Sn2Cr5ScC2 (space group I4/mmm, #139) was studied in PBE, where its D_calc equals 6.878 g/cm3, its average nearest-neighbour interatomic distance equals 2.195 Å, its a equals 5.693 Å, its c-axis lattice parameter equals 8.439 Å and its avg. NN distance at the Cr site (2 neighbors) equals 2.011 Å.

Within PBE, Pb3ZnSe4 (space group R-3m) is found to have a D_calc of 7.667 g/cm3, an average nearest-neighbour interatomic distance of 2.969 Å, an a of 4.237 Å, a c-axis lattice parameter of 41.91 Å and an avg. NN distance at the Se site (6 neighbors) of 3.011 Å.